crystal, space group, system, functional, remark, result
UOS, P4/nmm, "P substituting for S, 1 in 8", DFT-r2SCAN, doubtful, electronic density of states near the Fermi level (within about 0.4 eV) 0.682 states/eV per atom; spin polarisation of the electronic states near the Fermi level 97.52 %
YGa₃Al₂, No. 164, "neutral Y vacancy (V(Y)), supercell size: 36 atoms", r²SCAN+D3(BJ)-ATM, doubtful, electronic density of states near the Fermi level (within about 0.4 eV) 0.367 states/eV per atom
TiTaAl₄, No. 63, -, DFT-HSE06, -, electronic density of states near the Fermi level (within about 0.4 eV) 0.339 states/eV per atom
Y₄AsTe₃, No. 65, "Ga-on-As substitution (Ga(As)), on 1 of 4 sublattice sites", DFT-HSE06, -, electronic density of states near the Fermi level (within about 0.4 eV) 0.348 states/eV per atom